First-principles data

formula; symmetry; system; theory; remark; Huang Rhys factor (charge 0, from the geometry of charge -1); effective phonon energy (charge 0, along the 0/-1 configuration coordinate) [meV]; Huang Rhys factor (charge -1, from the geometry of charge 0); effective phonon energy (charge -1, along the 0/-1 configuration coordinate) [meV]; emission width at 0 K (electron capture at charge 0) [eV]; emission width at 0 K (hole capture at charge -1) [eV]
α-quartz SiO2; P3221; P–Sn complex (P_{Si}–Sn_{Si}), net spin 1 μB at charge 0 and 0 μB at charge -1, in a metastable form at charge 0; HSE06; "one vibration describes it poorly; such values missed their lab check"; 54; 26; 63; 24; 0.54; 0.53